| compound | theory | remark | result |
|---|---|---|---|
| a single Cu adatom on Al(111) with Ga in a quarter of its top layer | r²SCAN+rVV10 | not checked against measurements; the adatom is metastable, as it's lower once it enters or rearranges the surface; the added element's arrangement is assumed | hopping diffusion barrier E_hop along the lowest-barrier direction 0.103 eV; E_a (exchange mechanism, adatom with surface atom) 0.196 eV |
| single Sb adatom on the Pt(100) surface | r²SCAN+rVV10 | this method missed its lab check on barriers | hopping diffusion barrier E_hop along the lowest-barrier direction 1.222 eV |
| single Pd adatom on the Mo(100) surface | DFT-PBEsol | the same calculation in r2SCAN+rVV10 missed its lab check on barriers | hopping diffusion barrier E_hop along the lowest-barrier direction 0.758 eV |
| a single Nb adatom on Rh(100) | RPBE | the same calculation in r2SCAN+rVV10 missed its lab check on barriers; the adatom is metastable, as it's lower once it enters or rearranges the surface | hopping diffusion barrier E_hop along the lowest-barrier direction 1.020 eV; E_a (exchange mechanism, adatom with surface atom) 1.026 eV |
| single W adatom on the Cu(100) surface alloy with 25 at.% Ag in the outermost layer | DFT-PBEsol | not checked against measurements; the adatom is metastable, as it's lower once it enters or rearranges the surface; the added element's arrangement is assumed | hopping diffusion barrier E_hop along the lowest-barrier direction 0.784 eV; E_a (exchange mechanism, adatom with surface atom) 0.335 eV |
| single V adatom on F-terminated Si(111) (one F per surface Si atom) | rev-vdW-DF2 | the same calculation in r2SCAN+rVV10 missed its lab check on barriers; an idealized termination | hopping diffusion barrier E_hop along the lowest-barrier direction 0.110 eV |